Relaxed structures from a DFT study of the reaction RuOF4* → RuOF3* + F* on Ru(0001) precovered with 9.8 O per nm²

They can include metastable forms and reference structures, such as a clean host or a free molecule. Learned potentials proposed many of the starting structures, and made any amorphous part.

A slab (O10Ru64), relaxed in rev-vdW-DF2 with the first 32 atoms held:
74
Lattice="10.8425 0 0 -5.4212 9.3898 0 0 0 22.5" pbc="T T F"
Ru 0 1.565 6
Ru 2.711 1.565 6
Ru 5.421 1.565 6
Ru 8.132 1.565 6
Ru -1.355 3.912 6
Ru 1.355 3.912 6
Ru 4.066 3.912 6
Ru 6.777 3.912 6
Ru -2.711 6.26 6
Ru 0 6.26 6
Ru 2.711 6.26 6
Ru 5.421 6.26 6
Ru -4.066 8.607 6
Ru -1.355 8.607 6
Ru 1.355 8.607 6
Ru 4.066 8.607 6
Ru 1.355 0.783 8.138
Ru 4.066 0.783 8.138
Ru 6.777 0.783 8.138
Ru 9.487 0.783 8.138
Ru 0 3.13 8.138
Ru 2.711 3.13 8.138
Ru 5.421 3.13 8.138
Ru 8.132 3.13 8.138
Ru -1.355 5.477 8.138
Ru 1.355 5.477 8.138
Ru 4.066 5.477 8.138
Ru 6.777 5.477 8.138
Ru -2.711 7.825 8.138
Ru 0 7.825 8.138
Ru 2.711 7.825 8.138
Ru 5.421 7.825 8.138
Ru 1.355 3.91 10.243
Ru 5.42 6.273 10.236
Ru -0.002 1.57 10.264
Ru 2.713 1.572 10.289
Ru 5.425 1.564 10.273
Ru 8.118 1.574 10.274
Ru -1.362 3.905 10.258
Ru 4.069 3.915 10.257
Ru 6.773 3.911 10.28
Ru 2.712 6.247 10.303
Ru -2.724 6.258 10.302
Ru -0.003 6.266 10.261
Ru -4.082 8.603 10.259
Ru -1.35 8.609 10.255
Ru 1.337 8.617 10.281
Ru 4.081 8.605 10.267
Ru 1.318 0.763 12.318
Ru 9.569 0.739 12.373
Ru 4.024 0.81 12.435
Ru 0.025 3.084 12.417
Ru 2.712 3.117 12.409
Ru -1.376 5.481 12.429
Ru 1.373 5.477 12.426
Ru 4.039 5.532 12.425
Ru 6.802 5.522 12.433
Ru -2.747 7.833 12.35
Ru 2.735 7.8 12.354
Ru 5.418 7.907 12.376
Ru 6.786 0.769 12.497
Ru 5.406 3.111 12.496
Ru 8.151 3.151 12.471
Ru -0.012 7.8 12.475
O 8.281 1.495 13.634
O 5.424 6.409 13.635
O -1.52 8.604 13.647
O 5.359 1.536 13.717
O 1.378 3.849 13.651
O -1.317 3.906 13.654
O 4.014 3.952 13.662
O 6.792 3.976 13.681
O -0.011 6.233 13.665
O 1.471 8.522 13.657
